First-principles data

According to PBEsol + Landauer transport, Co at the Σ9 symmetric tilt GB in bcc W with boundary plane (114) and tilt axis [1-10] (substituted for W, areal solute concentration 1.17 atoms/nm²) (remark: the same calculation in r2SCAN missed its lab check on pure metals' clean boundaries; the functionals differ widely on the added resistance; what a magnetic solute adds depends strongly on the functional; the functionals differ on the solute's moment; may not be converged; its magnetic state is unsure) has a segregation-induced change in GB specific resistance of 0.080 fΩ m², a Sharvin-corrected specific resistance of 1.31 fΩ m², an electron reflection coefficient R (mean) of 55.5 % and an area-normalised Landauer conductance, G/A of 0.4242 ×10¹⁵ S/m².